Calculated properties

## tetradymite-type Bi2Te2Se in R-3m, temperature: 600, bands: hse06, carriers: electrons, doping: 19
AMSET without the carriers' screening of phonons (r2SCAN's bands fitted to HSE06's, with spin-orbit coupling) results
share of polar phonons in the pure crystal's scattering of electrons at 600 K: 86 %
rate at which polar phonons scatter electrons in the pure crystal at 600 K: 86.5 per ps
Seebeck coefficient with 10¹⁹ electrons per cm³ at 600 K by AMSET: -266 μV/K